wurtzite GaN (space group P63mc), Zn on Ga's site, charge -1 by r2SCAN meta-GGA (remark: such values missed their lab check) => initial-state N 1s core-level binding-energy shift relative to the perfect crystal, averaged over 4 atoms 2.0 Å from the defect center -0.86 eV
wurtzite AlN (space group P63mc), interstitial H next to interstitial N, charge 0 by r2SCAN meta-GGA (remark: such values missed their lab check) => initial-state N 1s core-level shift ΔEB with respect to the perfect crystal for the atom at 0.5 Å from the defect centre 1.24 eV, initial-state N 1s core-level shift ΔEB with respect to the perfect crystal for the atom at 1.7 Å from the defect centre 0.56 eV, initial-state N 1s core-level shift ΔEB with respect to the perfect crystal for the atom at 2.4 Å from the defect centre -0.10 eV, initial-state N 1s core-level shift ΔEB with respect to the perfect crystal for the atom at 2.5 Å from the defect centre -0.37 eV, initial-state N 1s core-level binding-energy shift relative to the perfect crystal (single atom 2.6 Å from the defect center, lower value of the 2 inequivalent sites at that distance) -0.07 eV, initial-state chemical shift of the nitrogen 1s binding energy, referenced to the perfect lattice, for the atom with the higher value of 2 distinct kinds lying 2.6 Å from the centre of the defect 0.31 eV
cubic BN, carbon atom occupying a boron lattice site, charge state +1 by r2SCAN meta-GGA (remark: such values missed their lab check) => initial-state N 1s core-level binding-energy shift relative to the perfect crystal, averaged over 4 atoms 1.5 Å from the defect center 1.93 eV
β-N4Si3 (space group P63/m), arsenic atom occupying a silicon lattice site, charge state -1 by r2SCAN meta-GGA (remark: such values missed their lab check) => initial-state N 1s core-level binding-energy shift relative to the perfect crystal (single atom 3.6 Å from the defect center, lower value of the 2 inequivalent sites at that distance) -0.76 eV, initial-state chemical shift of the nitrogen 1s binding energy, referenced to the perfect lattice, for the atom with the higher value of 2 distinct kinds lying 3.6 Å from the centre of the defect -0.29 eV, initial-state Si 2p core-level shift ΔEB with respect to the perfect crystal for the atom at 3.7 Å from the defect centre -1.50 eV, initial-state N 1s core-level shift ΔEB with respect to the perfect crystal for the atom at 4.0 Å from the defect centre -0.71 eV, initial-state N 1s core-level binding-energy shift relative to the perfect crystal, averaged over 2 atoms 4.9 Å from the defect center -0.72 eV, initial-state N 1s core-level shift ΔEB with respect to the perfect crystal for the atom at 5.2 Å from the defect centre -0.86 eV
orthorhombic N2OSi2 (space group Cmc21), oxygen–vacancy complex (O_N–V_Si), charge state +1 by r2SCAN meta-GGA (remark: such values missed their lab check) => initial-state N 1s core-level shift ΔEB with respect to the perfect crystal for the atom at 1.2 Å from the defect centre 6.48 eV, initial-state O 1s core-level binding-energy shift relative to the perfect crystal (single atom 1.8 Å from the defect center, lower value of the 2 inequivalent sites at that distance) 0.74 eV, initial-state chemical shift of the oxygen 1s binding energy, referenced to the perfect lattice, for the atom with the higher value of 2 distinct kinds lying 1.8 Å from the centre of the defect 3.30 eV, initial-state N 1s core-level shift ΔEB with respect to the perfect crystal for the atom at 1.9 Å from the defect centre 4.19 eV, initial-state N 1s core-level shift ΔEB with respect to the perfect crystal for the atom at 2.8 Å from the defect centre 0.70 eV, initial-state O 1s core-level shift ΔEB with respect to the perfect crystal for the atom at 3.2 Å from the defect centre 0.45 eV